Crystal; Symmetry; System; Method; Result; measured
sodium chromium titanium oxide Na2CrTiO4; C2/m, No. 12; -; r²SCAN+U; "density 4.11 g/cm³; energy above competing phases 23 meV/atom"; -
rubidium iron oxide Rb4Fe10O17; R3, No. 146; -; DFT (r2SCAN); "density 5.13 g/cm³; energy above competing phases 53 meV/atom; cohesive energy 4.85 eV/atom"; -
calcium europium hydride CaEu2H6; P-62m, No. 189; -; DFT (r2SCAN); "density 5.10 g/cm³; energy above competing phases 4 meV/atom; cohesive energy 2.95 eV/atom"; -
BaMnO2; I-42d; -; DFT (r2SCAN); "density 5.65 g/cm³; energy above competing phases 118 meV/atom; cohesive energy 5.05 eV/atom"; -
Na4GeO4; P-421c; -; DFT (r2SCAN); "density 3.30 g/cm³; energy above competing phases 42 meV/atom; cohesive energy 4.00 eV/atom"; -
Cs3NbSn3Sb2; Cmcm; -; DFT (r2SCAN); "density 4.79 g/cm³; cohesive energy 2.83 eV/atom; states at Fermi level 0.238 per eV per atom"; -
KInGe2O6; C2/c, No. 15; -; DFT (r2SCAN); "density 4.89 g/cm³; energy above competing phases -6 meV/atom; cohesive energy 4.72 eV/atom"; -
lanthanum yttrium titanium oxide LaYTi2O6; P21/m, No. 11; -; DFT (r2SCAN); "density 5.79 g/cm³; energy above competing phases 30 meV/atom; cohesive energy 6.95 eV/atom"; -
rubidium cobalt sulfide RbCoS2; I-4m2, No. 119; -; DFT (r2SCAN); "density 3.75 g/cm³; cohesive energy 3.60 eV/atom; states at Fermi level 0.61 per eV per atom"; -
Ni-Be compound Ni3Be; P4/mmm, No. 123; spin polarisation off; DFT (r2SCAN); "density 8.07 g/cm³; cohesive energy 4.61 eV/atom; states at Fermi level 1.039 per eV per atom"; -
IrSiB2P5; P1, No. 1; -; DFT-PBE; "density 5.13 g/cm³; cohesive energy 5.02 eV/atom"; -
tantalum iridium silicide TaIrSi; F-43m, No. 216; -; r²SCAN+rVV10; "density 12.95 g/cm³; energy above competing phases 78 meV/atom; cohesive energy 7.72 eV/atom"; -
Cs2PdBr3Cl; Cmc21, No. 36; -; r²SCAN+rVV10; "density 4.44 g/cm³; cohesive energy 3.15 eV/atom"; -
lithium zinc fluoride Li4ZnF6; R3, No. 146; -; DFT (r2SCAN); "density 3.36 g/cm³; cohesive energy 4.17 eV/atom"; -
W-Ni-Ir compound WNi2Ir; I-4m2, No. 119; -; DFT-PBE; "density 15.75 g/cm³; cohesive energy 6.52 eV/atom; states at Fermi level 0.67 per eV per atom"; -
Ba2AgUO6; I4/mmm; -; r²SCAN+U; "density 7.40 g/cm³; energy above competing phases 59 meV/atom"; -
1T-TaS2; P-3m1, No. 164; -; r²SCAN+rVV10; "density 6.97 g/cm³; energy above competing phases 23 meV/atom; cohesive energy 6.02 eV/atom; states at Fermi level 0.49 per eV per atom"; "density = 7.1 g/cm³ (1s, pycnometry); TaS2 (phase not stated): cohesive energy = 5.87 eV per atom"
rubidium copper fluoride RbCuF4; P4/mbm, No. 127; -; DFT (r2SCAN); "density 4.33 g/cm³; cohesive energy 3.56 eV/atom"; -
YbO; Fm-3m; -; DFT (r2SCAN); "density 11.56 g/cm³; cohesive energy 5.61 eV/atom; states at Fermi level 0.51 per eV per atom"; -
LuTaCS; R3m, No. 160; -; DFT-PBE; "density 11.14 g/cm³; cohesive energy 6.87 eV/atom; states at Fermi level 0.07 per eV per atom"; -
Zr3ON3I; Cmcm, No. 63; -; DFT (r2SCAN); "density 6.01 g/cm³; energy above competing phases 64 meV/atom; cohesive energy 6.50 eV/atom"; -
Ba3I5Cl; C2/m; -; DFT-PBE; "density 3.93 g/cm³; energy above competing phases 17 meV/atom; cohesive energy 3.47 eV/atom"; -
yttrium chromium boride YCrB4; Cmmm, No. 65; spin polarisation off; DFT (r2SCAN); "density 5.24 g/cm³; cohesive energy 6.05 eV/atom; states at Fermi level 0.06 per eV per atom"; YCrB4 (YCrB4 type, Pbam): density = 5.14 g/cm³
magnesium chromium oxide MgCr2O7; C2, No. 5; -; DFT (r2SCAN); "density 2.89 g/cm³; energy above competing phases 6 meV/atom; cohesive energy 4.89 eV/atom"; -